Computed values

With DFT-r2SCAN, we obtain for a neutral W vacancy (site 1 of 3) in TaW5Mo6 (Immm) (24-atom cell, from the pure elements) a formation energy E_f of 3.99 eV.
Calculations on the V_Ge^0 defect (site 2 of 13) in tin germanide (SnGe13) (P1) (28-site supercell, μ_Sn at the Sn-rich limit) with DFT-r2SCAN yield a formation energy E_f of 2.76 eV.
With r²SCAN+rVV10, we obtain for the B_i^0 defect in intermetallic VMnNi14 (P4/mmm) (32-atom supercell, referenced to the pure elements) (remark: doubtful: it includes the strain energy of another functional's geometry) a formation energy E_f of 0.11 eV.
With DFT-PBEsol, we obtain for a neutral Ni vacancy (site 3 of 3) in PtNi5Al6 (Pmmm) (24-atom cell, from the pure elements) a formation energy E_f of 1.05 eV.
Calculations on the O_i^0 defect in copper iodide (CuI3) (P-1) (32-site supercell, μ_Cu at the Cu-rich limit) with DFT (LDA) (remark: doubtful: it includes the strain energy of another functional's geometry) yield a formation energy E_f of 0.05 eV.
Calculations on the V_N^0 defect (site 3 of 5) in Ga5AlN5P (Cm) (36-atom supercell, referenced to the pure elements) with TM (remark: doubtful: it includes the strain energy of another functional's geometry) yield a formation energy E_f of 2.37 eV.
Calculations on the Ga_i^0 defect in intermetallic SrAg2GaSn (Imm2) (25-atom supercell, referenced to the pure elements) with DFT-HSE06 (remark: doubtful: it includes the strain energy of another functional's geometry) yield a formation energy E_f of 1.23 eV.
Calculations on the V_S^0 defect (site 2 of 5) in W3MoS5Te3 (Pm) (24-atom supercell, referenced to the pure elements) with rVV10 yield a formation energy E_f of 3.51 eV.